Task: estimate the PBEsol result for the (100) surface of MgBi2 (C2/m) (10.2 Å film).
Answer: density of states N(E) averaged over approximately EF ± 0.2 eV 0.544 states/eV per atom

Task: estimate the r²SCAN+SOC result for an orthorhombic LaIrIn₂(001) slab (Cmcm) (film 4.1 angstroms in thickness).
Answer: density of states N(E) averaged over approximately EF ± 0.2 eV 1.301 states/eV per atom

Task: estimate the LDA result for the (10-11) surface of Au2Sn3 (R-3c) (8.8 Å film).
Answer: density of states N(E) averaged over approximately EF ± 0.2 eV 0.395 states/eV per atom

Task: estimate the BEEF-vdW result for a tetragonal Hf₅N₄(100) slab (I4/m) (film 3.5 angstroms in thickness).
Answer: density of states N(E) averaged over approximately EF ± 0.2 eV 0.688 states/eV per atom

Q: What does PBEsol give for tetragonal W₅RuPt₄ (P4/mmm)?
A: The density of states N(E) averaged over approximately EF ± 0.2 eV is 0.612 states/eV per atom, the modulus of rigidity (Hill average) is 166.8 GPa, the Young's modulus (Voigt–Reuss–Hill average) is 427.5 GPa, the elastic constant C11 is 649.4 GPa, the elastic constant C12 is 96.21 GPa and the elastic constant C13 is 229.8 GPa.

Q: What does LDA (VWN) give for a (001) slab of Ta₂Pt₄Ni₃ (ca. 8 Å thick, in the ordered crystal's own setting, outermost Ni sites occupied by Cu)?
A: The density of states N(E) averaged over approximately EF ± 0.2 eV is 0.817 states/eV per atom.

Q: What does SCAN+rVV10 give for BaMgAl2Si (Imm2)?
A: The density of states N(E) averaged over approximately EF ± 0.2 eV is 0.253 states/eV per atom.

Q: What does PBEsol give for YNi2Zn (Pmma)?
A: The density of states N(E) averaged over approximately EF ± 0.2 eV is 0.706 states/eV per atom.

Task: estimate the PBEsol result for a L12 FePd₃(311) slab (film 4.6 angstroms in thickness).
Answer: density of states N(E) averaged over approximately EF ± 0.2 eV 0.748 states/eV per atom and maximum local spin moment 3.352 μB

Q: What does HSE12s give for the (10-10) surface of Y3PtPd2In3 (P-62m) (13.1 Å film) (remark: doubtful)?
A: The density of states N(E) averaged over approximately EF ± 0.2 eV is 0.556 states/eV per atom.

Q: What does HSE06 give for the (100) surface of WCo2Ni (I-4m2) (3.5 Å film)?
A: The density of states N(E) averaged over approximately EF ± 0.2 eV is 0.281 states/eV per atom, the spin polarization near the Fermi level is 61.10 % and the maximum local spin moment is 2.049 μB.

Q: What does r²SCAN give for a (001) film of ZrTaSi (about 7 Å thick (on the ordered crystal's own axes))?
A: The density of states N(E) averaged over approximately EF ± 0.2 eV is 0.633 states/eV per atom.

Task: estimate the SOGGA result for a tetragonal HfZrNb₂Sn₂(100) slab (I4mm) (film 6.0 angstroms in thickness).
Answer: density of states N(E) averaged over approximately EF ± 0.2 eV 1.334 states/eV per atom

Task: estimate the BEEF-vdW result for a (110) film of YScIrZn (about 10 Å thick).
Answer: density of states N(E) averaged over approximately EF ± 0.2 eV 0.813 states/eV per atom

Task: estimate the HISS+SOC result for a cubic Ir₂ZnAl(110) slab (Fm-3m) (film 8.5 angstroms in thickness).
Answer: density of states N(E) averaged over approximately EF ± 0.2 eV 0.267 states/eV per atom

Task: estimate the r²SCAN+SOC result for a rhombohedral Hf₂InN(11-20) slab (R3m) (film 6.4 angstroms in thickness).
Answer: density of states N(E) averaged over approximately EF ± 0.2 eV 0.487 states/eV per atom

Q: What does PBEsol give for a monoclinic Ca₂GaAl₂(010) slab (C2/m) (film 6.7 angstroms in thickness)?
A: The density of states N(E) averaged over approximately EF ± 0.2 eV is 0.480 states/eV per atom.

Q: What does PBEsol give for the (10-10) surface of Hf2ZnC (P63/mmc) (5.6 Å film)?
A: The density of states N(E) averaged over approximately EF ± 0.2 eV is 0.808 states/eV per atom.

Q: What does HSE06 give for a (110) slab of LaSc₂Al₃ (ca. 12 Å thick, in the ordered crystal's own setting, outermost Al sites occupied by Zn)?
A: The density of states N(E) averaged over approximately EF ± 0.2 eV is 0.555 states/eV per atom.

Task: estimate the PBEsol result for a tetragonal CaPd₄P₂(001) slab (P4₂/mnm) (film 5.5 angstroms in thickness) (remark: doubtful).
Answer: density of states N(E) averaged over approximately EF ± 0.2 eV 0.747 states/eV per atom

Q: What does r²SCAN give for rhombohedral Ba₂CaBiO₆ (R-3)?
A: The density of states N(E) averaged over approximately EF ± 0.2 eV is 0.915 states/eV per atom.

Task: estimate the r²SCAN+D3(BJ) result for the (100) surface of Ti2Ag (I4/mmm) (5.8 Å film).
Answer: density of states N(E) averaged over approximately EF ± 0.2 eV 1.383 states/eV per atom

Q: What does WC give for a rhombohedral MgScS₂(11-20) slab (R-3m) (film 3.6 angstroms in thickness)?
A: The density of states N(E) averaged over approximately EF ± 0.2 eV is 0.843 states/eV per atom.

Task: estimate the PBEsol result for the (101) surface of BaYCo4P4 (P4/mmm) (14.1 Å film).
Answer: density of states N(E) averaged over approximately EF ± 0.2 eV 0.623 states/eV per atom

Task: estimate the HISS+SOC result for a (100) slab of ScZrIn (around 8 angstroms thick, outermost indium swapped out for lead) (remark: doubtful).
Answer: density of states N(E) averaged over approximately EF ± 0.2 eV 0.717 states/eV per atom

Q: What does optB88-vdW give for a monoclinic Sr₃Cu₂Ga₇(100) slab (C2/m) (film 9.1 angstroms in thickness)?
A: The density of states N(E) averaged over approximately EF ± 0.2 eV is 0.446 states/eV per atom.

Task: estimate the PBEsol result for a rhombohedral CoCu₆(0001) slab (R-3m) (film 14.4 angstroms in thickness).
Answer: density of states N(E) averaged over approximately EF ± 0.2 eV 0.506 states/eV per atom, spin polarization near the Fermi level -33.83 % and maximum local spin moment 1.567 μB

Task: estimate the r²SCAN+SOC result for a tetragonal TaMoN(110) slab (P4/nmm) (film 4.3 angstroms in thickness).
Answer: density of states N(E) averaged over approximately EF ± 0.2 eV 0.496 states/eV per atom

Task: estimate the GAM result for a tetragonal CePtSi(100) slab (I4₁md) (film 4.1 angstroms in thickness).
Answer: density of states N(E) averaged over approximately EF ± 0.2 eV 5.377 states/eV per atom

Task: estimate the PBEsol result for tetragonal ordered Hf₀.₈Ti₀.₂C (I4/m).
Answer: density of states N(E) averaged over approximately EF ± 0.2 eV 0.140 states/eV per atom, modulus of rigidity (Hill average) 188.5 GPa, Young's modulus (Voigt–Reuss–Hill average) 451.6 GPa, elastic constant C11 522.4 GPa, elastic constant C12 118.3 GPa and elastic constant C13 106.8 GPa

Task: estimate the HSE06 result for an orthorhombic HfV₂P(100) slab (Cmcm) (film 8.3 angstroms in thickness).
Answer: density of states N(E) averaged over approximately EF ± 0.2 eV 0.525 states/eV per atom

Task: estimate the r²SCAN result for a trigonal LaScPd₂Ga₂(10-10) slab (P-3m1) (film 3.8 angstroms in thickness) (remark: doubtful).
Answer: density of states N(E) averaged over approximately EF ± 0.2 eV 1.171 states/eV per atom